Q: What does the study of doping limits (r2SCAN+rVV10, against HSE06's band edges) give for Ca3Be4Zn2As6 [C2/m]?
A: The n-type doping limit below the conduction-band bottom is 0.24 eV and the p-type doping limit above the valence-band top is -1.11 eV.